First-principles data

interstitial O atom close to the interface of amorphous HfO2 with single-layer WS2, within amorphous HfO2, 3.7 Å off interface 2, attached to 2 Hf in charge state q = 0, to 4 Hf in charge state q = -2 by TASK (remark: one site in one model; includes a wider rearrangement of the stack; the defect moves or rebonds away from this site; its depth differs with its charge; the same calculation in HSE06 missed its lab check) -> (0/-2) charge transition level above the VBM of monolayer WS2 0.40 eV